DFT results

* Y4MgPd5 [P4/mmm, #123]: DFT (r2SCAN) reflectance (450 nm) 40 %, reflectance (550 nm) 50 %, reflectance (633 nm) 59 %, reflectance (650 nm) 62 %
* W2Ru3Ga [P4/mmm, #123]: DFT (r2SCAN) reflectance (450 nm) 58 %, reflectance (550 nm) 60 %, reflectance (633 nm) 60 %, reflectance (650 nm) 59 %
* CaY3Ir8 [R3m]: DFT (r2SCAN) reflectance (450 nm) 67 %, reflectance (550 nm) 69 %, reflectance (633 nm) 70 %, reflectance (650 nm) 71 %
* Pd4AgGa [Cmmm, #65]: DFT (r2SCAN) reflectance (450 nm) 51 %, reflectance (550 nm) 57 %, reflectance (633 nm) 63 %, reflectance (650 nm) 64 %
* La2Au3Ga6 [P-62m, #189]: DFT (r2SCAN) reflectance (450 nm) 54 %, reflectance (550 nm) 53 %, reflectance (633 nm) 55 %, reflectance (650 nm) 54 %
* Ir3Ge2P2 [P21/c, #14]: DFT (r2SCAN) reflectance (450 nm) 47 %, reflectance (550 nm) 46 %, reflectance (633 nm) 45 %, reflectance (650 nm) 45 %
* BaPtZn2 [R3m, #160]: DFT (r2SCAN) reflectance (450 nm) 40 %, reflectance (550 nm) 59 %, reflectance (633 nm) 60 %, reflectance (650 nm) 59 %
* Sc2SbS [R3m]: DFT (r2SCAN) reflectance (450 nm) 40 %, reflectance (550 nm) 46 %, reflectance (633 nm) 46 %, reflectance (650 nm) 46 %
* SrAg2Sn2 [P4/nmm, #129]: DFT (r2SCAN) reflectance (450 nm) 42 %, reflectance (550 nm) 38 %, reflectance (633 nm) 59 %, reflectance (650 nm) 63 %
* NbNi2Ru [P4/mmm]: DFT (r2SCAN) reflectance (450 nm) 63 %, reflectance (550 nm) 66 %, reflectance (633 nm) 68 %, reflectance (650 nm) 68 %
* Nb3Ru4Ge [R-3m, #166]: DFT (r2SCAN) reflectance (450 nm) 56 %, reflectance (550 nm) 57 %, reflectance (633 nm) 58 %, reflectance (650 nm) 58 %
* Zn6As5 [R-3c]: DFT (r2SCAN) reflectance (450 nm) 48 %, reflectance (550 nm) 43 %, reflectance (633 nm) 38 %, reflectance (650 nm) 37 %